DFT results

| Formula | Space group | Theory | Cell volume per atom [A^3/atom] |
|---|---|---|---|
| W₆GeSi | Pm3̄, #200 | SevenNet-0 (machine-learned potential) | 15.5 |